Formula, Case, Functional, Remark, Result
vapor-phase ligand metathesis of MoCl5 with BH3 giving MoHCl4 and BH2Cl, -, transition-state theory with Eckart tunneling on PBE0-D3(BJ)//ωB97X-D3(BJ), "not checked against measurements; in ωB97M-V at 300 °C it's limited by collisions, so only an upper bound; overstated, as the saddle lies below the reactants", log₁₀[k∞(100 °C)/(cm³ molec⁻¹ s⁻¹)] -9.2; log₁₀[k∞(200 °C)/(cm³ molec⁻¹ s⁻¹)] -9.2; log₁₀[k∞(300 °C)/(cm³ molec⁻¹ s⁻¹)] -9.3; log₁₀[k∞(400 °C)/(cm³ molec⁻¹ s⁻¹)] -9.6
SiCl4 + N2H4 → SiCl3NHNH2 + HCl (gas-phase protonolysis), -, transition-state theory with Eckart tunneling on PBE0-D3(BJ)//ωB97X-D3(BJ), the same calculation in ωB97M-V missed its lab check on rates, log₁₀[k∞(100 °C)/(cm³ molec⁻¹ s⁻¹)] -21.2; log₁₀[k∞(200 °C)/(cm³ molec⁻¹ s⁻¹)] -19.7; log₁₀[k∞(300 °C)/(cm³ molec⁻¹ s⁻¹)] -18.7; log₁₀[k∞(400 °C)/(cm³ molec⁻¹ s⁻¹)] -18.0
addition reaction MoOCl4 + HCl → Mo(OH)Cl5 in the gas phase, -, transition-state theory with Eckart tunneling on CCSD(T)//ωB97X-D3(BJ), "not checked against measurements; may be far slower at low pressure; its basis overbinds saddles with such heavy atoms, so the barrier is probably too low", log₁₀[k∞(100 °C)/(cm³ molec⁻¹ s⁻¹)] -29.9; log₁₀[k∞(200 °C)/(cm³ molec⁻¹ s⁻¹)] -26.4; log₁₀[k∞(300 °C)/(cm³ molec⁻¹ s⁻¹)] -24.1; log₁₀[k∞(400 °C)/(cm³ molec⁻¹ s⁻¹)] -22.4
homogeneous gas reaction NbF5 + H → NbF4 + HF (abstraction by H), -, transition-state theory with Eckart tunneling on CCSD(T)//ωB97X-D3(BJ), "not checked against measurements; its basis overbinds saddles with such heavy atoms, so the barrier is probably too low", log₁₀[k∞(100 °C)/(cm³ molec⁻¹ s⁻¹)] -20.1; log₁₀[k∞(200 °C)/(cm³ molec⁻¹ s⁻¹)] -18.1; log₁₀[k∞(300 °C)/(cm³ molec⁻¹ s⁻¹)] -16.7; log₁₀[k∞(400 °C)/(cm³ molec⁻¹ s⁻¹)] -15.8
the gas-phase reaction H2O + SiH(OSiH3)3 → H2 + Si(OH)(OSiH3)3, second reactant: a molecular model of a hydride; surface modeled: silica, transition-state theory with Eckart tunneling on PBE0-D3(BJ)//ωB97X-D3(BJ), not checked against measurements, log₁₀[k∞(100 °C)/(cm³ molec⁻¹ s⁻¹)] -31.7; log₁₀[k∞(200 °C)/(cm³ molec⁻¹ s⁻¹)] -28.0; log₁₀[k∞(300 °C)/(cm³ molec⁻¹ s⁻¹)] -25.4; log₁₀[k∞(400 °C)/(cm³ molec⁻¹ s⁻¹)] -23.6
the gas-phase ligand exchange Rh(CH2CHCH2)(CO)2 + SiH2Cl2 → RhCl(CO)2 + SiH2ClCH2CHCH2, -, transition-state theory with Eckart tunneling on r²SCAN-D4//ωB97X-D3(BJ), not checked against measurements, log₁₀[k∞(100 °C)/(cm³ molec⁻¹ s⁻¹)] -28.2; log₁₀[k∞(200 °C)/(cm³ molec⁻¹ s⁻¹)] -25.6; log₁₀[k∞(300 °C)/(cm³ molec⁻¹ s⁻¹)] -23.8; log₁₀[k∞(400 °C)/(cm³ molec⁻¹ s⁻¹)] -22.6
the gas-phase ligand exchange Cu(dmap)2 + AlH3 → CuH(dmap) + AlH2(dmap), dmap: 1-dimethylamino-2-propoxide, transition-state theory with Eckart tunneling on r²SCAN-D4//ωB97X-D3(BJ), "not checked against measurements; in ωB97M-V at 300 °C it's limited by collisions, so only an upper bound; overstated, as the saddle lies below the reactants; the pair may be trapped as a complex", log₁₀[k∞(100 °C)/(cm³ molec⁻¹ s⁻¹)] -9.4; log₁₀[k∞(200 °C)/(cm³ molec⁻¹ s⁻¹)] -9.3; log₁₀[k∞(300 °C)/(cm³ molec⁻¹ s⁻¹)] -9.3; log₁₀[k∞(400 °C)/(cm³ molec⁻¹ s⁻¹)] -9.2
gas-phase reaction Hf(CH3)2Cp2 + SiH(OSiH3)3 → Hf(Si(OSiH3)3)(CH3)2Cp + CpH, second reactant: a molecular model of a hydride; surface modeled: silica, transition-state theory with Eckart tunneling on PBE0-D3(BJ)//ωB97X-D3(BJ), not checked against measurements, log₁₀[k∞(100 °C)/(cm³ molec⁻¹ s⁻¹)] -48.0; log₁₀[k∞(200 °C)/(cm³ molec⁻¹ s⁻¹)] -41.6; log₁₀[k∞(300 °C)/(cm³ molec⁻¹ s⁻¹)] -37.4; log₁₀[k∞(400 °C)/(cm³ molec⁻¹ s⁻¹)] -34.4
gas-phase silylation reaction Al(CH3)2Cl + SiH4 → Al(SiH3)(CH3)2 + HCl, -, transition-state theory with Eckart tunneling on r²SCAN-D4//ωB97X-D3(BJ), not checked against measurements, log₁₀[k∞(100 °C)/(cm³ molec⁻¹ s⁻¹)] -33.8; log₁₀[k∞(200 °C)/(cm³ molec⁻¹ s⁻¹)] -29.3; log₁₀[k∞(300 °C)/(cm³ molec⁻¹ s⁻¹)] -26.3; log₁₀[k∞(400 °C)/(cm³ molec⁻¹ s⁻¹)] -24.2
addition reaction MoO2F2 + SiH4 → Mo(SiH3O)(OH)F2 in the gas phase, -, transition-state theory with Eckart tunneling on PBE0-D3(BJ)//ωB97X-D3(BJ), "not checked against measurements; needs a change of spin, so may be far slower; may be far slower at low pressure; a path in another spin may be far faster", log10 of the HPL rate coefficient (cm³ molecule⁻¹ s⁻¹) on the singlet PES at 100 °C -33.9; log10 of the HPL rate coefficient (cm³ molecule⁻¹ s⁻¹) on the singlet PES at 200 °C -29.7; log10 of the HPL rate coefficient (cm³ molecule⁻¹ s⁻¹) on the singlet PES at 300 °C -26.8; log10 of the HPL rate coefficient (cm³ molecule⁻¹ s⁻¹) on the singlet PES at 400 °C -24.8
gas-phase reaction HN(CH3)2 + Si(OH)3(Si(OH)3) → SiH(OH)3 + Si(OH)3(N(CH3)2), "second reactant: a molecular model of an oxygen vacancy, which is an Si-Si bond; surface modeled: silica", transition-state theory with Eckart tunneling on ωB97M-V//ωB97X-D3(BJ), not checked against measurements, log₁₀[k∞(100 °C)/(cm³ molec⁻¹ s⁻¹)] -23.3; log₁₀[k∞(200 °C)/(cm³ molec⁻¹ s⁻¹)] -21.8; log₁₀[k∞(300 °C)/(cm³ molec⁻¹ s⁻¹)] -20.7; log₁₀[k∞(400 °C)/(cm³ molec⁻¹ s⁻¹)] -20.0
gas-phase reaction Si(CH3)3(OCH3) + C6H5OH → Si(CH3)3(OC6H5) + CH3OH, "second reactant: a molecular model of a phenolic hydroxyl; surface modeled: an oxidised carbon mask, or a resist", transition-state theory with Eckart tunneling on PBE0-D3(BJ)//ωB97X-D3(BJ), not checked against measurements, log₁₀[k∞(100 °C)/(cm³ molec⁻¹ s⁻¹)] -32.1; log₁₀[k∞(200 °C)/(cm³ molec⁻¹ s⁻¹)] -28.8; log₁₀[k∞(300 °C)/(cm³ molec⁻¹ s⁻¹)] -26.6; log₁₀[k∞(400 °C)/(cm³ molec⁻¹ s⁻¹)] -25.1
WCl6 + CH3OH → W(CH3O)Cl5 + HCl (gas-phase protonolysis), -, transition-state theory with Eckart tunneling on ωB97M-V//ωB97X-D3(BJ) (ωB97X-V for some structures), "this method missed its lab check on rates; part of the path wasn't followed, so the barrier may be higher", log₁₀[k∞(100 °C)/(cm³ molec⁻¹ s⁻¹)] -22.4; log₁₀[k∞(200 °C)/(cm³ molec⁻¹ s⁻¹)] -20.6; log₁₀[k∞(300 °C)/(cm³ molec⁻¹ s⁻¹)] -19.3; log₁₀[k∞(400 °C)/(cm³ molec⁻¹ s⁻¹)] -18.4
vapor-phase ligand metathesis of SnCl4 with SiH2I2 giving SnCl3I and SiH2ClI, -, transition-state theory with Eckart tunneling on PBE0-D3(BJ)//ωB97X-D3(BJ), not checked against measurements, log₁₀[k∞(100 °C)/(cm³ molec⁻¹ s⁻¹)] -27.0; log₁₀[k∞(200 °C)/(cm³ molec⁻¹ s⁻¹)] -24.5; log₁₀[k∞(300 °C)/(cm³ molec⁻¹ s⁻¹)] -22.8; log₁₀[k∞(400 °C)/(cm³ molec⁻¹ s⁻¹)] -21.5
protonolysis reaction NbF5 + HN(CH3)2 → Nb(N(CH3)2)F4 + HF in the gas phase, -, transition-state theory with Eckart tunneling on PBE0-D3(BJ)//ωB97X-D3(BJ), the same calculation in ωB97M-V missed its lab check on rates; the pair may be trapped as a complex, log₁₀[k∞(100 °C)/(cm³ molec⁻¹ s⁻¹)] -19.6; log₁₀[k∞(200 °C)/(cm³ molec⁻¹ s⁻¹)] -18.3; log₁₀[k∞(300 °C)/(cm³ molec⁻¹ s⁻¹)] -17.4; log₁₀[k∞(400 °C)/(cm³ molec⁻¹ s⁻¹)] -16.7
gas-phase reaction Al(CH3)3 + Si(NH2)(OSiH3)3 → Al(CH3)2(NH2) + Si(CH3)(OSiH3)3, second reactant: a molecular model of an amino group on oxide; surface modeled: silicon oxynitride, transition-state theory with Eckart tunneling on PW6B95-D3(BJ)//ωB97X-D3(BJ), not checked against measurements, log₁₀[k∞(100 °C)/(cm³ molec⁻¹ s⁻¹)] -20.3; log₁₀[k∞(200 °C)/(cm³ molec⁻¹ s⁻¹)] -19.7; log₁₀[k∞(300 °C)/(cm³ molec⁻¹ s⁻¹)] -19.2; log₁₀[k∞(400 °C)/(cm³ molec⁻¹ s⁻¹)] -18.9
gas-phase ligand exchange Ir(acac)(CO)2 + Al(C2H5)3 → Ir(C2H5)(CO)2 + Al(C2H5)2(acac), acac: acetylacetonate, transition-state theory with Eckart tunneling on PBE0-D3(BJ)//ωB97X-D3(BJ), "not checked against measurements; overstated, as the saddle lies below the reactants", log₁₀[k∞(100 °C)/(cm³ molec⁻¹ s⁻¹)] -15.9; log₁₀[k∞(200 °C)/(cm³ molec⁻¹ s⁻¹)] -16.0; log₁₀[k∞(300 °C)/(cm³ molec⁻¹ s⁻¹)] -16.1; log₁₀[k∞(400 °C)/(cm³ molec⁻¹ s⁻¹)] -16.1
the gas-phase reaction Si(CH3)2(N(CH3)2)2 + cyclo[NHSiH2NHSiH2] → Si(CH3)2(N(CH3)2)(cyclo[NSiH2NHSiH2]) + HN(CH3)2, second reactant: a molecular model of a silazane ring of two Si; surface modeled: silicon nitride, transition-state theory with Eckart tunneling on PBE0-D3(BJ)//ωB97X-D3(BJ), not checked against measurements; a structure keeps a stray imaginary mode, log₁₀[k∞(100 °C)/(cm³ molec⁻¹ s⁻¹)] -31.3; log₁₀[k∞(200 °C)/(cm³ molec⁻¹ s⁻¹)] -28.1; log₁₀[k∞(300 °C)/(cm³ molec⁻¹ s⁻¹)] -26.0; log₁₀[k∞(400 °C)/(cm³ molec⁻¹ s⁻¹)] -24.5
the gas-phase reaction Al(CH3CH(CH3)O)(CH3)2 + cyclo[NHSiH2NHSiH2] → Al(cyclo[NSiH2NHSiH2])(CH3)2 + CH3CH(CH3)OH, second reactant: a molecular model of a silazane ring of two Si; surface modeled: silicon nitride, transition-state theory with Eckart tunneling on ωB97M-V//ωB97X-D3(BJ), "not checked against measurements; a structure keeps a stray imaginary mode; overstated, as the saddle lies below the reactants", log₁₀[k∞(100 °C)/(cm³ molec⁻¹ s⁻¹)] -13.1; log₁₀[k∞(200 °C)/(cm³ molec⁻¹ s⁻¹)] -12.8; log₁₀[k∞(300 °C)/(cm³ molec⁻¹ s⁻¹)] -13.2; log₁₀[k∞(400 °C)/(cm³ molec⁻¹ s⁻¹)] -13.6
vapor-phase ligand metathesis of InF3 with Si2H6 giving InHF2 and SiH3SiH2F, -, transition-state theory with Eckart tunneling on PW6B95-D3(BJ)//ωB97X-D3(BJ), "not checked against measurements; overstated, as the saddle lies below the reactants", log₁₀[k∞(100 °C)/(cm³ molec⁻¹ s⁻¹)] -12.0; log₁₀[k∞(200 °C)/(cm³ molec⁻¹ s⁻¹)] -12.4; log₁₀[k∞(300 °C)/(cm³ molec⁻¹ s⁻¹)] -12.7; log₁₀[k∞(400 °C)/(cm³ molec⁻¹ s⁻¹)] -12.8
gas-phase reaction RuO4 + Si(OH)(OSiH3)3 → RuO3(OSi(OSiH3)3)(OH), second reactant: a molecular model of a lone silanol; surface modeled: silica, transition-state theory with Eckart tunneling on PW6B95-D3(BJ)//ωB97X-D3(BJ), not checked against measurements, log₁₀[k∞(100 °C)/(cm³ molec⁻¹ s⁻¹)] -31.0; log₁₀[k∞(200 °C)/(cm³ molec⁻¹ s⁻¹)] -27.7; log₁₀[k∞(300 °C)/(cm³ molec⁻¹ s⁻¹)] -25.6; log₁₀[k∞(400 °C)/(cm³ molec⁻¹ s⁻¹)] -24.0
gas-phase HCl activation by RhCl3 through oxidative addition to yield RhHCl4, -, transition-state theory with Eckart tunneling on r²SCAN-D4//ωB97X-D3(BJ), "the same calculation in ωB97M-V missed its lab check on rates; a ground state's spin is unsure; needs a change of spin, so may be far slower; may be far slower at low pressure; a path in another spin may be far faster", log10 of the high-pressure rate constant k∞ (cm³ molecule⁻¹ s⁻¹) on the triplet potential energy surface at T = 100 °C -20.7; log10 of the high-pressure rate constant k∞ (cm³ molecule⁻¹ s⁻¹) on the triplet potential energy surface at T = 200 °C -18.9; log10 of the high-pressure rate constant k∞ (cm³ molecule⁻¹ s⁻¹) on the triplet potential energy surface at T = 300 °C -17.7; log10 of the high-pressure rate constant k∞ (cm³ molecule⁻¹ s⁻¹) on the triplet potential energy surface at T = 400 °C -16.8
vapor-phase ligand metathesis of ZrCl4 with SiH2I2 giving ZrCl3I and SiH2ClI, -, transition-state theory with Eckart tunneling on CCSD(T)//ωB97X-D3(BJ), "not checked against measurements; its basis overbinds saddles with such heavy atoms, so the barrier is probably too low", log₁₀[k∞(100 °C)/(cm³ molec⁻¹ s⁻¹)] -25.9; log₁₀[k∞(200 °C)/(cm³ molec⁻¹ s⁻¹)] -23.6; log₁₀[k∞(300 °C)/(cm³ molec⁻¹ s⁻¹)] -22.0; log₁₀[k∞(400 °C)/(cm³ molec⁻¹ s⁻¹)] -20.9
gas-phase reaction Ru(chd)(CO)2 + Si(OH)(CH3)(OSiH3)2 → RuH(OSi(CH3)(OSiH3)2)(chd)(CO)2, "second reactant: a molecular model of a silanol beside a methyl; surface modeled: a low-k organosilicate; chd: 1,3-cyclohexadiene", transition-state theory with Eckart tunneling on r²SCAN-D4//ωB97X-D3(BJ), "not checked against measurements; part of the path wasn't followed, so the barrier may be higher", log₁₀[k∞(100 °C)/(cm³ molec⁻¹ s⁻¹)] -25.2; log₁₀[k∞(200 °C)/(cm³ molec⁻¹ s⁻¹)] -23.6; log₁₀[k∞(300 °C)/(cm³ molec⁻¹ s⁻¹)] -22.6; log₁₀[k∞(400 °C)/(cm³ molec⁻¹ s⁻¹)] -21.8
addition reaction MoO2Cl2 + H2 → MoH(O)(OH)Cl2 in the gas phase, -, transition-state theory with Eckart tunneling on CCSD(T)//ωB97X-D3(BJ), "not checked against measurements; may be far slower at low pressure; its basis overbinds saddles with such heavy atoms, so the barrier is probably too low", log₁₀[k∞(100 °C)/(cm³ molec⁻¹ s⁻¹)] -36.3; log₁₀[k∞(200 °C)/(cm³ molec⁻¹ s⁻¹)] -31.4; log₁₀[k∞(300 °C)/(cm³ molec⁻¹ s⁻¹)] -28.1; log₁₀[k∞(400 °C)/(cm³ molec⁻¹ s⁻¹)] -25.7
vapor-phase ligand metathesis of MoF6 with AlH3 giving MoHF5 and AlH2F, -, transition-state theory with Eckart tunneling on CCSD(T)//ωB97X-D3(BJ), "not checked against measurements; overstated, as the saddle lies below the reactants; its basis overbinds saddles with such heavy atoms, so the barrier is probably too low", log₁₀[k∞(100 °C)/(cm³ molec⁻¹ s⁻¹)] -12.1; log₁₀[k∞(200 °C)/(cm³ molec⁻¹ s⁻¹)] -12.1; log₁₀[k∞(300 °C)/(cm³ molec⁻¹ s⁻¹)] -12.1; log₁₀[k∞(400 °C)/(cm³ molec⁻¹ s⁻¹)] -12.1
the gas-phase reaction HN(CH3)2 + cyclo[OSiH2OSiH2OSiH2] → CH3N(CH3)SiH2OSiH2OSiH2OH, second reactant: a molecular model of a siloxane ring of three Si; surface modeled: silica, transition-state theory with Eckart tunneling on ωB97M-V//ωB97X-D3(BJ), not checked against measurements, log₁₀[k∞(100 °C)/(cm³ molec⁻¹ s⁻¹)] -26.3; log₁₀[k∞(200 °C)/(cm³ molec⁻¹ s⁻¹)] -23.8; log₁₀[k∞(300 °C)/(cm³ molec⁻¹ s⁻¹)] -22.1; log₁₀[k∞(400 °C)/(cm³ molec⁻¹ s⁻¹)] -20.9
gas-phase abstraction Ti(N(CH3)2)4 + H → Ti(CH3NCH2)(N(CH3)2)3 + H2, -, transition-state theory with Eckart tunneling on ωB97M-V//ωB97X-D3(BJ), not checked against measurements, log₁₀[k∞(100 °C)/(cm³ molec⁻¹ s⁻¹)] -12.0; log₁₀[k∞(200 °C)/(cm³ molec⁻¹ s⁻¹)] -11.7; log₁₀[k∞(300 °C)/(cm³ molec⁻¹ s⁻¹)] -11.4; log₁₀[k∞(400 °C)/(cm³ molec⁻¹ s⁻¹)] -11.2
gas-phase silylation Si(CH3)3(N(CH3)2) + SiH4 → CH3N(CH3)Si(CH3)2SiH3 + CH4, -, transition-state theory with Eckart tunneling on CCSD(T)//ωB97X-D3(BJ), not checked against measurements, log₁₀[k∞(100 °C)/(cm³ molec⁻¹ s⁻¹)] -57.8; log₁₀[k∞(200 °C)/(cm³ molec⁻¹ s⁻¹)] -48.5; log₁₀[k∞(300 °C)/(cm³ molec⁻¹ s⁻¹)] -42.4; log₁₀[k∞(400 °C)/(cm³ molec⁻¹ s⁻¹)] -38.1
vapor-phase ligand metathesis of MoF6 with SiH2I2 giving MoF5I and SiH2FI, -, transition-state theory with Eckart tunneling on ωB97M-V//ωB97X-D3(BJ), not checked against measurements, log₁₀[k∞(100 °C)/(cm³ molec⁻¹ s⁻¹)] -28.9; log₁₀[k∞(200 °C)/(cm³ molec⁻¹ s⁻¹)] -25.9; log₁₀[k∞(300 °C)/(cm³ molec⁻¹ s⁻¹)] -24.0; log₁₀[k∞(400 °C)/(cm³ molec⁻¹ s⁻¹)] -22.6
gas-phase reaction Hf(CH3O)3Cp + C6H5OH → Hf(OC6H5)(CH3O)2Cp + CH3OH, "second reactant: a molecular model of a phenolic hydroxyl; surface modeled: an oxidised carbon mask, or a resist", transition-state theory with Eckart tunneling on PBE0-D3(BJ)//ωB97X-D3(BJ), "not checked against measurements; overstated, as the saddle lies below the reactants", log₁₀[k∞(100 °C)/(cm³ molec⁻¹ s⁻¹)] -14.2; log₁₀[k∞(200 °C)/(cm³ molec⁻¹ s⁻¹)] -14.7; log₁₀[k∞(300 °C)/(cm³ molec⁻¹ s⁻¹)] -15.1; log₁₀[k∞(400 °C)/(cm³ molec⁻¹ s⁻¹)] -15.3
gas-phase abstraction from SiH3N(CH3)2 by CH3 to form SiH2N(CH3)2 and CH4, -, transition-state theory with Eckart tunneling on ωB97M-V//ωB97X-D3(BJ), -, log₁₀[k∞(100 °C)/(cm³ molec⁻¹ s⁻¹)] -16.8; log₁₀[k∞(200 °C)/(cm³ molec⁻¹ s⁻¹)] -15.9; log₁₀[k∞(300 °C)/(cm³ molec⁻¹ s⁻¹)] -15.3; log₁₀[k∞(400 °C)/(cm³ molec⁻¹ s⁻¹)] -14.8